Calculated properties

Crystal & Symmetry & System & Theory & Remark & Result \\
\hline
α-cristobalite SiO2(101) with 4.9 single silanols per nm² & - & band of the O-H stretch of weakly hydrogen-bonded OH bonded to Si (the lower in wavenumber of 2 such; one mode per cell) at the reacting site after the step O-MoOCl3* + H → O-MoOCl2* + HCl (earlier: MoOCl4 binds at O-H and loses Cl as HCl), 1.6 nm² cell & r2SCAN+rVV10 & such values missed their lab check in r2SCAN+rVV10; the product may have lower forms & harmonic frequency 3702 1/cm; harmonic frequency with H replaced by D 2697 1/cm \\
vacancy on the C site near the SiO2-on-4H-SiC(11-20) interface & - & distance to interface 1: 5.3 Å, within 4H-SiC, site coordination: 4 Si & DFT-HSE06 & one site in one model; a metastable level; this method missed its lab check & Franck–Condon level for 0 → -1 above the valence band top of 4H-SiC 3.32 eV; relaxation energy after the vertical transition from charge 0 to -1 0.50 eV; Franck–Condon level for -1 → 0 above the valence band top of 4H-SiC 2.23 eV; relaxation energy after the vertical transition from charge -1 to 0 0.59 eV; configuration coordinate displacement ΔQ for the 0/-1 transition 2.3 amu^½ Å \\
Pca2₁ Hf0.25Zr0.75O2 with 6.25% Sc on cation sites, compensated by vacancies on 1.56% of O sites & - & zero stress, one Zr23Hf7Sc2O63 special quasirandom structure (SQS) & r2SCAN+rVV10 & - & avg. polar displacement of anions vs. ideal fluorite lattice sites 0.272 Å \\
clean (110) surface of molybdenum & - & C atom (bonded to 3 H and C; C-C 1.51 Å; one of 3 alike) of intact adsorbed Hf(OEt)4, adsorbed at a surface density of 0.65 × 10¹⁴ per cm² & PBEsol ΔSCF on r2SCAN+rVV10 geometries & not checked against measurements; a charge-transfer final state, so the main line may lie higher & core-level C 1s binding-energy shift (relative to C bonded to 3 H and C in gaseous Hf(OEt)4, after adding the adsorbate-free surface's work function) -0.33 eV \\
a-In-Ga-O (cation ratio In:Ga = 1:1) & - & O atom (bonded to 3 In and 1 Ga; 2.86 Å from the defect) at an O vacancy holding one H (charge -1; as H on metal; the missing O was bonded to 2 In and 2 Ga; nearest metals Ga at 1.9 Å, In at 2.1 Å, In at 2.2 Å, Ga at 2.3 Å and Ga at 3.6 Å) & LAK on r2SCAN geometries & such values missed their lab check; a learned potential made the glass; metals trap two of the electrons, and in HSE06 such forms are almost never as stable as charge +1; the sign means little, as η is near 1 & ¹⁷O quadrupolar coupling constant C_Q 1.45 MHz \\
HBr-induced splitting of GeH2(OH)-SeGeH3 (GeSe model cluster) at its Ge–Se bond under aqueous conditions & - & 1 M pre-complexed etchant, +3 explicit H2O, direct reaction, no adduct formed & ωB97M-V/C-PCM//B3LYP-D4 & this method missed its lab check; the change with temperature is unreliable; the vibrations don't confirm a saddle & log10 of the per-bond transition state theory rate in s⁻¹ at 80 °C with 1 M preformed etchant complex -0.2 \\
gas-phase dissociative electron attachment e⁻ + Y(iPr)Cl2 → Y(iPr)Cl⁻ (rearranged) + Cl & - & - & ωB97M-V//ωB97X-D3(BJ) & not checked against measurements & thermodynamic threshold (T = 0 K) 4.44 eV \\
a-Al2O3-coated a-InGa3Zn2O8 & - & Al atom (bonded to 5 O at 1.80 to 1.90 Å; bonded to the added O; 2.7 Å into the amorphous Al2O3 from the interface) at interstitial O (charge -2; 2.8 Å into the amorphous Al2O3 from the interface) in a stack & HSE06 ΔSCF & atoms' shifts narrowly missed their lab check; one small model of the interface; includes a wider rearrangement of the stack; the frozen core made Al's shifts 12% off in test molecules & Al 2p XPS peak shift toward higher binding energy from the average position inside the amorphous Al2O3 before the defect is introduced -1.54 eV \\
CH3C + O → CH2C + OH reaction with all species adsorbed on Rh(100) & - & - & optB88-vdW//rev-vdW-DF2 & the same calculation in rev-vdW-DF2 missed its lab check & E_act vs. separately adsorbed reactants 1.37 eV \\
TiAl & P4/mmm & L10 structure, in tension along [100], other stresses relaxed & RPBE & the same calculation in r2SCAN missed its lab check; in r2SCAN an instability sets in before the peak & ideal tensile strength (ITS, first local maximum in true stress) 16.2 GPa \\
MFM capacitor at V = 0 (film: Pca21 HfO2 (001), both electrodes: Mo (110)) & - & 8 cation planes, body-centred cubic Mo strained to fit the film, ideally sharp interfaces, monodomain, P taken relative to cubic fluorite, top interface with 1/2 N added and 1/2 O removed per outermost cation, P toward the top interface & TASK on r2SCAN+rVV10 geometries & the same calculation in HSE06 missed its lab check & n-type Schottky barrier with polarisation pointing away from the interface 2.27 eV; n-type Schottky barrier with polarisation pointing towards the interface 1.92 eV; Schottky barrier for holes ΦBp (P away from the contact) 3.55 eV; depth of the valence-band maximum below the electrode Fermi level (P toward the interface) 3.91 eV \\
bare monoclinic HfO2(001) & - & surface O atom (bonded to 2 Hf, and to Si of the adsorbate; level with the adsorbate-free surface's top heavy atom) beside reacted Si2H6 (split into H5Si2 (on Hf and O) and H (on Hf)), coverage 0.95 per nm² & r2SCAN on r2SCAN+rVV10 geometries & the surface is metastable, as it has a lower form; other products may be lower & ground-state q_Bader(O) -1.51 e; O Bader charge (core-hole state, incl. hole charge) -0.89 e \\